Within r²SCAN+U, the (01-1) surface plane of rhodonite (manganese(II) metasilicate) (terminated by a half-occupied layer of O over Mn (out of MnO), O (out of MnO), a half-occupied layer of O and Si) is found to have a theoretical gap at face of 2.83 eV.

a (01-15)-oriented Ba2La2CoTe2O12 surface (space group R-3) (terminated by LaO2 over Ba) was studied in r²SCAN+U, where its theoretical gap at face equals 1.56 eV.

The (101) surface of α-NaNH2 (space group Fddd) (ending in H over Na) was studied in DFT (r2SCAN), where its theoretical gap at face equals 2.26 eV.

Within r²SCAN+U, a (010)-oriented MnNbO4 surface (space group C2/m) (terminated by MnNbO4 over MnNbO4) is found to have a theoretical gap at face of 0.63 eV.

Within DFT (r2SCAN), the (10-1) surface of LaNb3O9 (space group P21/m) (ending in 2 O over La and O) is found to have a theoretical gap at face of 2.81 eV.

The (010) surface plane of blossite (copper divanadate) (terminated by O over CuO) was studied in DFT (r2SCAN), where its theoretical gap at face equals 0.83 eV.

The (110) surface plane of caesium hexafluorocobaltate(IV) (space group Fm-3m) (terminated by 2 F over Cs2CoF2) was studied in r²SCAN+U, where its theoretical gap at face equals 1.94 eV.

a (20-1)-oriented lanthanum monosilicate surface (space group C2/c) (terminated by a half-occupied layer of O over O) was studied in DFT (r2SCAN), where its theoretical gap at face equals 4.36 eV.

Within DFT (r2SCAN), a (10-10)-oriented indium tellurate surface (space group P321) (terminated by 2 O over O) is found to have a theoretical gap at face of 0.98 eV.

a (10-10)-oriented BaCa2Sb2 surface (space group P-3m1) (terminated by a half-occupied layer of Ba over CaSb) was studied in r²SCAN+rVV10, where its theoretical gap at face equals 1.47 eV.

Within DFT (r2SCAN), a (110)-oriented lanthanum orthotantalate surface (space group C2/c) (terminated by LaO over O) is found to have a theoretical gap at face of 4.32 eV.

Within DFT (r2SCAN), a (001)-oriented BaSrSi surface (space group Pnma) (terminated by Ba over Si) is found to have a theoretical gap at face of 0.16 eV.

The (100) surface of HoFeO3 (space group Pnma) (ending in 2 O over Ho) was studied in r²SCAN+U (remark: 4f levels left out), where its theoretical gap at face equals 2.46 eV.

The (010) surface of Ti3Sn2O10 (space group Cmm2) (ending in 5 O over Ti6Sn4O10) was studied in DFT (r2SCAN), where its theoretical gap at face equals 1.95 eV.

a (100)-oriented Sc2TiO5 surface (space group Cmc21) (terminated by Sc2TiO5 over Sc2TiO5) was studied in DFT (r2SCAN), where its theoretical gap at face equals 3.34 eV.

a (110)-oriented AuSc3O6 surface (space group P-1) (terminated by O over O and O) was studied in DFT (r2SCAN), where its theoretical gap at face equals 2.21 eV.

Within DFT (r2SCAN), a (100)-oriented rubidium fluoroborate surface (space group Pnma) (terminated by F (out of 3 F) over B, 2 F (out of 3 F) and F) is found to have a theoretical gap at face of 8.34 eV.

Within r²SCAN+rVV10, the (101) surface of SbPO4 (space group P21/m) (ending in O over O and P) is found to have a theoretical gap at face of 3.06 eV.

Within DFT (r2SCAN), a (0001)-oriented SrIrTeO6 surface (space group P312) (terminated by a half-occupied layer of Sr over 3 O) is found to have a theoretical gap at face of 0.43 eV.

a (10-2)-oriented BiTa3O9 surface (space group P21/m) (terminated by 2 O over 2 O and O) was studied in DFT (r2SCAN), where its theoretical gap at face equals 2.94 eV.

Within r²SCAN+rVV10, the (100) surface of alpha-GeSe (space group Pnma) (ending in Ge over Se) is found to have a theoretical gap at face of 1.03 eV.

a (11-1)-oriented Na4P4O8N4H4·2H2O surface (space group C2/c) (terminated by H (out of PONH3) over OH (out of NaO2NH2), H (out of NaO2H), O, NaO2 (out of NaO2H), NaONH (out of NaO2NH2), PH, Na, PONH2 (out of PONH3) and NaPO) was studied in DFT (r2SCAN), where its theoretical gap at face equals 4.94 eV.

Within DFT (r2SCAN), the (101) surface of scheelite-type AgTcO4 (space group I41/a) (ending in Ag over O) is found to have a theoretical gap at face of 1.73 eV.

The (010) surface plane of α-VO(TeO3) (terminated by O over V, Te and O) was studied in r²SCAN+U, where its theoretical gap at face equals 0.44 eV.

Within r²SCAN+rVV10, a (11-26)-oriented BiGeTe3 surface (space group P-31m) (terminated by 1.5 Te (out of BiGeTe3) over Ge0.5Te1.5 (out of BiGeTe3), BiGe0.5Te1.5 (out of BiGeTe3), BiGeTe1.5 (out of BiGeTe3) and BiGeTe3) is found to have a theoretical gap at face of 0.49 eV.

a (100)-oriented MgFeF4 surface (space group Cmmm) (terminated by F over MgFeF2) was studied in r²SCAN+U, where its theoretical gap at face equals 2.26 eV.

Within DFT (r2SCAN), the (110) surface of MgBeS2 (space group I-42d) (ending in S over MgBe) is found to have a theoretical gap at face of 3.66 eV.

Within r²SCAN+rVV10, the (100) surface of GeS (space group P4/nmm) (ending in half a plane of GeS over GeS) is found to have a theoretical gap at face of 0.85 eV.

a (210)-oriented SrGaAlTe4 surface (space group P4/nbm) (terminated by Te over Sr (out of SrGaAl), Te, Te, GaAl (out of SrGaAl) and Te) was studied in r²SCAN+rVV10, where its theoretical gap at face equals 1.19 eV.

a (110)-oriented GaCrSnO6 surface (space group P42nm) (terminated by O over 2 O) was studied in DFT (r2SCAN), where its theoretical gap at face equals 0.00 eV.

a (10-14)-oriented NaErSe2 surface (space group R-3m) (terminated by Se over NaEr) was studied in DFT (r2SCAN) (remark: 4f levels left out), where its theoretical gap at face equals 2.30 eV.

Within r²SCAN+rVV10, a (101)-oriented manganese bismuth selenide surface (space group C2/m) (terminated by Se over Se and Se) is found to have a theoretical gap at face of 0.62 eV.